Calculated properties

- Pt<sub>3</sub>Ni<sub>5</sub> [Cmmm], Pd incorporated on the Pt sublattice (PdPt) (next to 8 Ni and 4 Pt), on 1 of 12 sublattice sites: DFT (r2SCAN) lattice constant a 7.210 Å, lattice constant b 7.460 Å, lattice constant c 3.728 Å, mean distance from the doped site to its 12 nearest neighbours 2.632 Å, change in volume per atom -0.111 %
- HfV<sub>6</sub>Ga<sub>6</sub> [Immm]: DFT (r2SCAN) lattice constant a 5.101 Å, lattice constant b 8.780 Å, lattice constant c 8.868 Å
- La<sub>5</sub>AuSn<sub>2</sub> [Pbam], As incorporated on the Sn sublattice (AsSn), on 1 of 8 sublattice sites: DFT (r2SCAN) lattice constant a 8.354 Å, lattice constant b 12.95 Å, lattice constant c 4.846 Å, mean distance from the doped site to its 9 nearest neighbours 3.380 Å, change in volume per atom -1.370 %
- hcp cobalt metal [P6<sub>3</sub>/mmc], substitutional Ge dopant (GeCo), doped with 2.78% germanium: DFT-PBEsol lattice constant a 2.461 Å, lattice constant c 3.979 Å, mean distance from the doped site to its 12 nearest neighbours 2.486 Å, change in volume per atom 0.644 %
- CaPd<sub>4</sub>P<sub>2</sub> [P4<sub>2</sub>/mnm], La incorporated on the Ca sublattice (LaCa), doped with 25% lanthanum: DFT (r2SCAN) lattice constant a 7.832 Å, lattice constant c 3.706 Å, mean distance from the doped site to its 20 nearest neighbours 3.313 Å, change in volume per atom 1.127 %
- niobium(IV) selenide [P6<sub>3</sub>/mmc], Co incorporated on the Nb sublattice (CoNb) (site 2 of 2), on 1 of 12 sublattice sites: r2SCAN+rVV10 lattice constant a 3.466 Å, lattice constant c 25.27 Å, mean distance from the doped site to its 6 nearest neighbours 2.536 Å, change in volume per atom -0.073 %
- ZrAuZn<sub>4</sub> [P6/mmm]: DFT (r2SCAN) lattice constant a 4.293 Å, lattice constant c 6.003 Å
- 6R-tantalum(IV) sulfide [R3m], Cd incorporated on the Ta sublattice (CdTa) (site 2 of 2), on 1 of 8 sublattice sites: r2SCAN+rVV10 lattice constant a 3.386 Å, lattice constant c 35.88 Å, mean distance from the doped site to its 6 nearest neighbours 2.632 Å, change in volume per atom 2.314 %
- RuCo<sub>2</sub>Ni [P-6m2]: DFT (r2SCAN) lattice constant a 2.564 Å, lattice constant c 8.169 Å, density 9.916 g/cm³, mean distance to the nearest neighbour 2.492 Å, shortest distance between two atoms 2.468 Å
- AgInSnTe<sub>4</sub> [I-4], As incorporated on the Te sublattice (AsTe), on 1 of 20 sublattice sites: DFT (r2SCAN) lattice constant a 6.270 Å, lattice constant c 12.31 Å, mean distance from the doped site to its 3 nearest neighbours 2.599 Å, change in volume per atom -1.800 %
- MgZn<sub>3</sub>Si<sub>2</sub>O<sub>8</sub> [C2]: DFT (r2SCAN) lattice constant a 9.559 Å, lattice constant b 6.960 Å, lattice constant c 6.478 Å
- IrNi<sub>3</sub>Si<sub>2</sub> [Pmc2<sub>1</sub>]: DFT (r2SCAN) lattice constant a 3.639 Å, lattice constant b 6.905 Å, lattice constant c 5.520 Å
- Co4Ga3Ge [R3], Sb substituting for Ge, 1 in 4: DFT (r2SCAN) lattice constant a 6.577 Å, lattice constant c 7.961 Å, mean distance from the doped site to its 13 nearest neighbours 2.721 Å, change in volume per atom 2.052 %
- CoPd<sub>2</sub>Ni [P-6m2], Pt incorporated on the Ni sublattice (PtNi), on 1 of 9 sublattice sites: DFT (r2SCAN) lattice constant a 2.678 Å, lattice constant c 8.547 Å, mean distance from the doped site to its 12 nearest neighbours 2.707 Å, change in volume per atom 0.964 %
- Cu2InAlTe4 [I-42m], Ag substituting for Cu, 25% Ag: hybrid DFT (HSE06) lattice constant a 6.188 Å, lattice constant c 12.47 Å, mean distance from the doped site to its 4 nearest neighbours 2.760 Å, change in volume per atom 2.752 %
- Y<sub>6</sub>In<sub>5</sub>Ga [C2/m]: DFT (r2SCAN) lattice constant a 5.275 Å, lattice constant b 15.82 Å, lattice constant c 7.436 Å